Calculated properties

calcium cobalt silicide (CaCoSi) (P4/nmm), Au substituting for Co, 1 in 8; WC (remark: doubtful: it includes the strain energy of another functional's geometry); substitution energy E_sub: 0.66 eV